First-principles data

compound & space group & system & theory & static relative permittivity \\
\hline
UCsO₃Br & P2₁/m, monoclinic & - & r2SCAN & 9.6 \\
B₂PAs & R3m, rhombohedral & (101̄0)-plane biaxial strain: +2.4% & PBEsol & 9.8 \\
Mg₃HgS₄ & R3m, rhombohedral & - & GAM & 9.7 \\
BiAsO₄ & I4₁/amd, tetragonal & - & PBEsol & 23.3 \\